At the r2SCAN meta-GGA level, LaPd2Si (space group Pnma) shows a theoretical band gap Eg of 0.00 eV.
At the r²SCAN+D4 level, triclinic Sb3AsO2S4 (space group P-1, #2) shows a theoretical band gap Eg of 1.35 eV.
At the r2SCAN meta-GGA level, orthorhombic ThRuSn (space group Pnma, #62) shows a theoretical band gap Eg of 0.00 eV.
At the DD-r²SCANH with spin-orbit coupling level, cubic Rb2RhInH6 (space group Fm-3m, #225) shows a theoretical band gap Eg of 1.59 eV.
According to HSE06 hybrid DFT, SiN (space group Cmc21) has a theoretical band gap Eg of 2.54 eV.
At the r2SCAN meta-GGA level, hexagonal Ti4Cu3 (space group P6/mmm, #191) shows a theoretical band gap Eg of 0.00 eV.
According to HSE06 hybrid DFT, monoclinic (NO2)BrF4 (space group C2/m, #12) has a theoretical band gap Eg of 3.50 eV.
According to HSE06 hybrid DFT, cubic Tl2SnCl6 (thallium hexachlorostannate) (space group Fm-3m, #225) has a theoretical band gap Eg of 3.47 eV.
At the HSE06 hybrid DFT level, orthorhombic BaVO3F (space group Pnma, #62) shows a theoretical band gap Eg of 4.59 eV.
At the r²SCAN+D4 level, orthorhombic PTeBr9 (space group Ima2, #46) shows a theoretical band gap Eg of 1.66 eV.
According to HSE06 hybrid DFT, Rb2Zn2AsP (space group P-6m2) has a theoretical band gap Eg of 1.18 eV.
At the GW (G0W0 from r²SCAN) level, orthorhombic CsTaB2O6 (space group Pmn2_1, #31) (start: r²SCAN) shows a theoretical band gap Eg of 5.87 eV.
According to HSE06 hybrid DFT, Ag2ZnGeS4 (space group Pmn21) has a theoretical band gap Eg of 1.93 eV. Experiment gives Ag2ZnGeS4 (phase not stated) a band gap of 2.5 eV (powder).
According to HSE06 hybrid DFT, elpasolite Cs2NaInF6 has a theoretical band gap Eg of 7.76 eV.
According to r2SCAN meta-GGA, Hf2PS2 (space group P-3m1) has a theoretical band gap Eg of 0.00 eV.
At the r²SCAN+rVV10 level, triclinic InGaAl3As5 (space group P1, #1) shows a theoretical band gap Eg of 1.78 eV.